Computed values

Compound	Symmetry	Theory	Result
rhombohedral CsBrCl2	No. 166	PBEsol+D3	formation energy -1.39 eV/atom
tetragonal LiCa2CuO4	No. 123	r²SCAN	volume 11.5 Å³/atom